Computed values

r²SCAN gives LaNiAs2 (space group I-4m2) a d_NN(Ni–As) of 2.34 Å and a d_NN(La–Ni) of 3.17 Å.
r²SCAN gives RbNaTlF3 (space group P2_1/m) a d_NN(Na–F) of 2.26 Å, a d_NN(Tl–F) of 2.44 Å and a d_NN(Rb–F) of 2.77 Å.
r2SCAN+rVV10 predicts that CsCa2Br5 (space group Immm) has a d_NN(Ca–Br) of 2.87 Å and a d_NN(Cs–Br) of 3.72 Å.
r²SCAN predicts that Hf2FeIr (space group Fm-3m) has a d_NN(Hf–Fe) of 2.79 Å and a d_NN(Hf–Ir) of 2.79 Å.
r²SCAN predicts that Ga3AsS3 (space group Cm) has a d_NN(Ga–S) of 2.20 Å and a d_NN(Ga–As) of 2.42 Å.
r2SCAN+rVV10 gives C6H9ClN2 (space group P-1) a d_NN(C–H) of 1.08 Å, a d_NN(C–N) of 1.34 Å, a shortest N–N bond length of 1.35 Å and a d_NN(C–Cl) of 1.84 Å.
r²SCAN gives Sr3Au9Ge2 (space group Pnnm) a d_NN(Au–Ge) of 2.54 Å, a shortest Au–Au bond length of 2.81 Å and a d_NN(Sr–Au) of 3.12 Å.
r²SCAN predicts that Hf3Zr3CrBi2 (space group P-62m) has a d_NN(Zr–Cr) of 2.67 Å, a d_NN(Hf–Cr) of 3.04 Å and a d_NN(Zr–Bi) of 3.04 Å.
r²SCAN predicts that CsRb6KO (space group P1) has a d_NN(Rb–O) of 2.77 Å, a d_NN(Rb–K) of 4.86 Å and a d_NN(Cs–Rb) of 4.91 Å.
r²SCAN predicts that NASICON-type NaZr2(AsO4)3 has a d_NN(As–O) of 1.68 Å, a d_NN(Zr–O) of 2.05 Å and a d_NN(Na–O) of 2.49 Å.
r²SCAN predicts that CmSi3N5 (space group P2_12_12_1) has a d_NN(Si–N) of 1.67 Å and a d_NN(Cm–N) of 2.37 Å.
r²SCAN gives Ba8PdAg2Au (space group P2/m) a d_NN(Ba–Pd) of 3.20 Å, a d_NN(Ba–Au) of 3.28 Å and a d_NN(Ba–Ag) of 3.35 Å.
r²SCAN gives Co5Ir (space group C2/m) a shortest Co–Co bond length of 2.47 Å and a d_NN(Co–Ir) of 2.55 Å.
r2SCAN+rVV10 predicts that FrPtP (space group P2_1/c) has a d_NN(Pt–P) of 2.29 Å and a d_NN(Fr–Pt) of 3.36 Å.
r²SCAN gives Mn2Cu (space group P-1) a shortest Cu–Cu bond length of 2.52 Å and a shortest Mn–Mn bond length of 2.52 Å.
r²SCAN predicts that Sr2Ca2Ni3C5 (space group C2/m) has a shortest C–C bond length of 1.29 Å, a d_NN(Ni–C) of 1.80 Å, a d_NN(Ca–C) of 2.57 Å and a d_NN(Sr–C) of 2.72 Å.